Task: estimate the r2SCAN shifted to the HSE06 gap with spin–orbit coupling result for LiPbNpO$_{5}$ (space group C2/c, No. 15).
Answer: RI (long-wavelength limit) 2.15, ε$_{inf}$ 4.62, RI at 589 nm 2.25, long-wavelength birefringence 0.184, birefringence at 589 nm 0.193 and direct absorption edge (α = 1 μm⁻¹) 2.70 eV

Q: What does r2SCAN give for Sr$_{2}$Pd$_{2}$In (space group C2/c, No. 15)?
A: The C$_{44}$ is 23.4 GPa, the C$_{55}$ is 28.3 GPa, the C$_{66}$ is 24.6 GPa, the C$_{15}$ is -7.8 GPa, the C$_{25}$ is 2.6 GPa and the C$_{35}$ is -5.0 GPa.

Task: estimate the r2SCAN result for PdPt2Ag (space group R-3m).
Answer: ρλ along the worst axis 16.5 ×10⁻¹⁶ Ω m² and degree of transport spin polarisation 4 %

Q: What does r2SCAN give for cubic strontium disilicide?
A: The ratio of absorption cross-section to particle volume for a small sphere suspended in water at wavelengths of 400 to 700 nm is 9.0 μm²/μm³ and the ratio of absorption cross-section to particle volume for a small sphere suspended in water at wavelengths of 700 to 1350 nm is 1.4 μm²/μm³.

Q: What does r2SCAN+rVV10 give for Ba$_{2}$GaBiP (space group P2$_{1}$/m, No. 11)?
A: The reflectance at 450 nm is 36 %, the reflectance at 550 nm is 30 %, the reflectance at 633 nm is 29 % and the reflectance at 650 nm is 30 %.

Task: estimate the r2SCAN result for TaRu2Be (space group Fm-3m).
Answer: d$_{NN}$(Ru–Be) 2.60 Å and d$_{NN}$(Ta–Ru) 2.60 Å

Q: What does r2SCAN give for RhIr$_{2}$Pt$_{6}$ (space group Fmmm, No. 69)?
A: The average Bader volume of Rh is 13.1 Å^3, the average Bader volume of Ir is 14.7 Å^3 and the average Bader volume of Pt is 15.3 Å^3.

Task: estimate the r2SCAN result for La3NiZn (space group C2/m).
Answer: abs(C$_{Q}$) for Zn 3.54 MHz and highest Zn NQR frequency 1.03 MHz

Q: What does r2SCAN+U give for Li$_{3}$FeO$_{4}$ (space group P2/c, No. 13)?
A: The maximum spin moment within an atomic sphere is 2.56 μ_B.

Q: What does r2SCAN+U shifted to the HSE06 gap give for La7Mo7O30 (space group R-3)?
A: The RI (long-wavelength limit) is 2.45, the ε$_{inf}$ is 6.01, the RI at 589 nm is 2.29, the long-wavelength birefringence is 0.163, the birefringence at 589 nm is 0.241 and the direct absorption edge (α = 1 μm⁻¹) is 1.23 eV.

Task: estimate the r2SCAN+rVV10 result for C$_{16}$H$_{28}$N$_{2}$O$_{10}$PtS$_{4}$ (space group P$\bar{1}$, No. 2).
Answer: 2p orbital population per C atom (occupied states) 2.5, C 2p-band center vs. VBM (occupied states) -5.77 eV, 2p orbital population per O atom (occupied states) 4.7, O 2p-band center vs. VBM (occupied states) -4.64 eV, 3p orbital population per S atom (occupied states) 4.2 and S 3p-band center vs. VBM (occupied states) -2.90 eV

Q: What does r2SCAN+U give for CaNiGe$_{2}$O$_{6}$ (space group P2$_{1}$/c, No. 14)?
A: The formation energy from the elements is -2.14 eV/atom.